## tetragonal zirconia, (100)-oriented surface, 9.0 Å film
MACE-MPA-0+D3(BJ) (machine-learned potential) results
γ<sub>surf</sub>: 1.64 J/m2
observed: ZrO2 (tetragonal, P42/nmc): mean surface energy = 0.9 J/m² (nanostructure, surface enthalpy, nanocrystalline samples, area from XRD crystallite size, oxide melt solution calorimetry)